Compound; System; Functional; Remark; Result
GaAlAs2 (P-4m2) with a substitutional Se concentration of 6.8×10²⁰/cm³ (3.12% of As lattice sites); periodically doped ordered alloy, neutral impurities, r2SCAN cell parameters from before doping; r²SCAN; not checked against measurements; change in the Fermi level's height above the CBM on including SOC (rigid bands of the undoped host filled with as many electrons) -0.001 eV
cubic BN (F-43m) with Mg on 6.25% of the B sites (5.3×10²¹ cm⁻³); periodic array of neutral dopants, at the undoped r2SCAN lattice; r²SCAN; not checked against measurements; Δ(E_V − E_F) due to SOC for the undoped host with rigid bands at the same hole concentration p 0.007 eV
AlAs:Cd (F-43m, [Cd] = 1.4×10²¹ cm⁻³, 6.25% of the Al sublattice); neutral dopants in a periodic supercell, undoped r2SCAN lattice parameters; r²SCAN; not checked against measurements; Δ(E_V − E_F) due to SOC for the undoped host with rigid bands at the same hole concentration p 0.087 eV
F-43m BP host with beryllium incorporated at 1.56% of the boron lattice positions (6.7×10²⁰ cm⁻³); neutral dopants in a periodic supercell, undoped r2SCAN lattice parameters; r²SCAN; not checked against measurements; Δ(E_V − E_F) due to SOC for the undoped host with rigid bands at the same hole concentration p 0.013 eV
MgZnO2 (Pmc21) with Ga replacing 6.25% of the Zn atoms, i.e. 1.3×10²¹ Ga atoms per cm³; periodically doped ordered alloy, neutral impurities, r2SCAN cell parameters from before doping; r²SCAN; not checked against measurements; change in the Fermi level's height above the CBM on including SOC (rigid bands of the undoped host filled with as many electrons) 0.000 eV
GaAlAs2 (P-4m2) with a substitutional Si concentration of 3.4×10²⁰/cm³ (3.12% of Ga lattice sites); periodically doped ordered alloy, neutral impurities, r2SCAN cell parameters from before doping; r²SCAN; not checked against measurements; change in the Fermi level's height above the CBM on including SOC (rigid bands of the undoped host filled with as many electrons) -0.001 eV
Sn-substituted InN (P63mc, In-site dopant fraction 2.78%, dopant density 8.9×10²⁰ cm⁻³); neutral dopants in a periodic supercell, undoped r2SCAN lattice parameters; r²SCAN; not checked against measurements; change in the Fermi level's height above the CBM on including SOC (rigid bands of the undoped host filled with as many electrons) -0.002 eV
InSb (F-43m) with Zn on 1.56% of the In sites (2.3×10²⁰ cm⁻³); periodic array of neutral dopants, at the undoped r2SCAN+rVV10 lattice; r²SCAN; not checked against measurements; Δ(E_V − E_F) due to SOC for the undoped host with rigid bands at the same hole concentration p 0.124 eV
2H-MoS2:P (P63/mmc, [P] = 5.8×10²⁰ cm⁻³, 1.56% of S sites); charge-neutral periodic doped supercell of the layered bulk, at the pristine r2SCAN+rVV10 lattice parameters; r2SCAN on r2SCAN+rVV10 geometries; not checked against measurements; Δ(E_V − E_F) due to SOC for the undoped host with rigid bands at the same hole concentration p 0.000 eV
wurtzite CdSe (P6₃mc) with an I-for-Se substitution of 6.25%, 1.1×10²¹ per cm³; neutral dopants in a periodic supercell, undoped r2SCAN+rVV10 lattice parameters; r²SCAN; not checked against measurements; change in the Fermi level's height above the CBM on including SOC (rigid bands of the undoped host filled with as many electrons) 0.001 eV
AlP (F-43m) with Si on 3.12% of the Al sites (7.6×10²⁰ cm⁻³); periodic array of neutral dopants, at the undoped r2SCAN lattice; r²SCAN; not checked against measurements; change in the Fermi level's height above the CBM on including SOC (rigid bands of the undoped host filled with as many electrons) 0.000 eV
AlP (F-43m) with Cd on 6.25% of the Al sites (1.5×10²¹ cm⁻³); periodic array of neutral dopants, at the undoped r2SCAN lattice; r²SCAN; not checked against measurements; Δ(E_V − E_F) due to SOC for the undoped host with rigid bands at the same hole concentration p 0.019 eV
Se-substituted InN (P63mc, N-site dopant fraction 1.39%, dopant density 4.5×10²⁰ cm⁻³); neutral dopants in a periodic supercell, undoped r2SCAN lattice parameters; r²SCAN; not checked against measurements; change in the Fermi level's height above the CBM on including SOC (rigid bands of the undoped host filled with as many electrons) -0.003 eV
F-43m BAs host with germanium incorporated at 1.56% of the arsenic lattice positions (5.7×10²⁰ cm⁻³); neutral dopants in a periodic supercell, undoped r2SCAN lattice parameters; r²SCAN; not checked against measurements; Δ(E_V − E_F) due to SOC for the undoped host with rigid bands at the same hole concentration p 0.062 eV
Re-doped β-Ga2O3 (C2/m, 4.17% of Ga sites substituted, 1.6×10²¹ cm⁻³); supercell with periodic neutral dopants, first shell 6 O, lattice vectors of the undoped host (r2SCAN), mirror (m) site symmetry; r²SCAN; "not checked against measurements; dopant states pin the Fermi level, so the carrier count is an estimate"; change in the Fermi level's height above the CBM on including SOC (rigid bands of the undoped host filled with as many electrons) 0.000 eV
Ge (Fd-3m) with Cd on 0.781% of the Ge sites (3.4×10²⁰ cm⁻³); periodic array of neutral dopants, at the undoped r2SCAN lattice, conduction band edge taken at L; r²SCAN; not checked against measurements; Δ(E_V − E_F) due to SOC for the undoped host with rigid bands at the same hole concentration p 0.091 eV
BAs:Se (F-43m, [Se] = 2.3×10²¹ cm⁻³, 6.25% of the As sublattice); neutral dopants in a periodic supercell, undoped r2SCAN lattice parameters; r²SCAN; not checked against measurements; change in the Fermi level's height above the CBM on including SOC (rigid bands of the undoped host filled with as many electrons) 0.000 eV